Calculations on HfSnTe2 (P4mm) with HSEsol yield a calculated band gap of 0.00 eV.
With GGA-PBEsol, we obtain for the (1 1 0) surface of Nb4N5 (I4/m) (film 19.3 angstroms in thickness) a calculated band gap of 0.00 eV.
With HSE, we obtain for the (001) surface of Pt4Cu5Al (P-1) (11.5 Å film) a calculated band gap of 0.00 eV.
With vdW-DF3-opt1, we obtain for the (11-20) surface of Ni2AgIn2 (P3m1) (film 8.6 angstroms in thickness) a calculated band gap of 0.00 eV.